According to GGA-PBEsol, RbClF2 in R-3m (on the lattice of CsClF2) has a total (electronic + ionic) dielectric constant of 8.
According to SevenNet-0 (machine-learned potential), Nb2TiSi2C5 in P3m1 (in the ZrNb2Si2C5 lattice) has a lowest Γ-point phonon frequency excluding acoustic modes (imaginary reported as negative) of 64.91 1/cm.
According to HSE03, Zn3CdO2S2 in C2 (+3% biaxial strain in the (001) plane) has a cell volume per atom of 17 Å3/atom.
According to HSE06, Zr3Sb in Pmmn (remark: doubtful: it includes the strain energy of another functional's geometry) has a ΔE_f of -0.4 eV/atom.
According to r²SCAN, ordered NaMg0.5Hg0.5F3 in R3 (ε_[1-100] = +0.5%, uniaxial) has a lowest Γ-point phonon frequency excluding acoustic modes (imaginary reported as negative) of 104.4 1/cm, a direction-averaged optical dielectric constant of 2.213 and a directionally averaged long-wavelength refractive index of 1.488.
According to r²SCAN, the Hf-In compound HfIn in P4/nmm (remark: doubtful) has a c-axis Drude plasma frequency of 3.541 eV and a ρλ figure of merit for c-axis transport of 25.12 10⁻¹⁶ Ω m².
At the HSE06+D3(BJ) level, ZrSSe in P-3m1 shows a theoretical smallest valence-to-conduction band gap at the same k-point of 1.821 eV.
At the SevenNet-l3i5 (machine-learned potential) level, Ag4OBrI in I4mm (remark: without LO-TO splitting) shows a highest Γ-point phonon frequency of 452 1/cm.
At the GGA-PBEsol level, strontium silver platinum silicide (SrAgPtSi2) in I-4m2 shows a density of states N(E) averaged over approximately E_F ± 0.2 eV of 0.466 states/eV per atom, a Voigt–Reuss–Hill shear modulus of 49.37 GPa, a modulus of elasticity (Hill average) of 128.0 GPa, a second-order elastic constant C11 of 172.1 GPa, a second-order elastic constant C12 of 53.46 GPa and a second-order elastic constant C13 of 80.72 GPa.
At the GGA-PBEsol level, CdSiP2 in I-42d (+1.5% uniaxial strain along [100]) shows a strain energy of 1.151 meV/atom and a stress along the uniaxial loading direction (positive for tension) of 1.192 GPa.
At the LDA level, Fe2NiTe3 in R-3c shows a density of states N(E) averaged over approximately E_F ± 0.4 eV of 1.060 states/eV per atom.
According to HSE06, NaCaClBr2 in Cmcm has a shear sound speed (polycrystalline) of 1.425 km s⁻¹ and a Θ_D (elastic) of 156.3 K.
According to r²SCAN, rhodium germanide (Rh3Ge2) in P-3m1 has a cell volume per atom of 15 Å3/atom.
At the TPSS level, the Ni-In compound Ni3In in Pm-3m shows a net magnetic moment μ of 0.2 μ_B/atom.
At the WC level, the Lu-Ag-In compound LuAg2In in Fm-3m shows a density of states N(E) averaged over approximately E_F ± 0.2 eV of 0.353 states/eV per atom and an average band velocity magnitude at E_F of 7.705 10⁵ m/s.
At the r²SCAN level, ordered Sr0.5Ca0.5TiO3 in R3 shows a ΔE_f of -3.4 eV/atom.
According to HISS, copper zinc lead selenide (Cu2ZnPbSe4) in I-4 (under 4 GPa) (remark: doubtful) has a theoretical energy gap of 0.6 eV.
According to HSE06, lanthanum nickel palladium arsenide (LaNiPdAs2) in I-4m2 ((110) biaxial strain, ε_∥ = +1.5%, ε_⊥ = 0) has a lowest Γ-point phonon frequency excluding acoustic modes (imaginary reported as negative) of 33.30 1/cm.
According to r²SCAN, lithium vanadium telluride (Li3VTe4) in P-43m has an effective mass of electrons of 1.92 mₑ.
At the HSE06 level, ordered Mg0.25Hg0.75S in I-42m shows a theoretical smallest valence-to-conduction band gap at the same k-point of 1.367 eV.
According to PET-OMAD-S (machine-learned potential), the Ag-Au-Al compound AgAuAl2 in P4mm has a maximum zone-centre vibrational frequency of the computational cell of 324.1 1/cm.
According to GGA-PBEsol, the Nb-Pd compound NbPd3 in P63/mmc has a ΔE_f of -0.4 eV/atom.
At the PBEsol+U level, GaNbO4 in Cmcm shows an effective mass of electrons of 0.82 mₑ.
According to PET-OMAD-S (machine-learned potential), Sr3SeTe2 in P-3m1 has a ΔE_f of -1.8 eV/atom.